Compound; Symmetry; Case; Method; Remark; Result
α-tin monoxide; -; Cu atom occupying a Sn lattice site (CuSn), 1 out of 16; r2SCAN+rVV10; -; ΔE_sub 1.79 eV
InGaNAs; P3m1; -; RPBE+D3; doubtful; avg. Fermi velocity vF 3.451 10⁵ m/s
TaMn2Al; Fm-3m, no. 225; (110) surface plane, 6.3 Å slab; PBEsol; -; work function Φ 4.83 eV
CoNiGeSi; P2_1, no. 4; -; SevenNet-l3i5 (machine-learned potential); -; "polycrystalline shear modulus in the Voigt-Reuss-Hill approximation 47.43 GPa; Hill-averaged Young's modulus 130.7 GPa; isotropic Poisson ratio (VRH) 0.378; aggregate compressional wave velocity VP 5.649 km s⁻¹; transverse wave speed cT in a polycrystalline solid 2.504 km s⁻¹; Debye temperature ΘD from the average sound velocity 367.6 K"